Calculated properties

With r2SCAN+rVV10, we obtain for HfO2 (polar orthorhombic, No. 29) doped with Al and V on 3.12% and 3.12% of the cation sites respectively (stress-free, one quasi-random Hf30AlVO64 cell, uniform polarization reversal with oxygen crossing the cation planes, through Pbcm) a volume per cation site (at the transition state) of 31.99 Å³ and a calculated band gap (at the transition state) of 1.91 eV.
With r2SCAN+rVV10, we obtain for HfO2:Pr (Pca2₁, 18.8% cation-site substitution, 4.69% of O sites vacant for charge balance) (stress-free, one quasi-random Hf26Pr6O61 cell) (remark: the polar phase is strongly distorted) a volume per cation site of 34.93 Å³ and a mean polar displacement of the anions from their fluorite sites of 0.201 Å.
Calculations on antipolar orthorhombic (Pbca) ZrO2 with Ga on 6.25% of the cation sites and compensating vacancies on 1.56% of the O sites (clamped to the polar phase's (111) plane at +1% biaxial strain, in its own lowest orientation, one quasi-random Zr30Ga2O63 cell) with r2SCAN+rVV10 yield a volume per cation site of 33.84 Å³ and a mean in-plane stress (positive if tensile) of 3.6 GPa.
With r2SCAN+rVV10, we obtain for wurtzite AlN with Mg on 8.33% of the cation sites and Si on 8.33% of the cation sites ((0001) film at -3% biaxial strain, one quasi-random Al40Mg4Si4N48 cell, uniform polarization reversal through the layered hexagonal structure) a volume per cation site (at the transition state) of 18.45 Å³, a c/a ratio (at the transition state) of 1.553 and a calculated band gap (at the transition state) of 3.99 eV.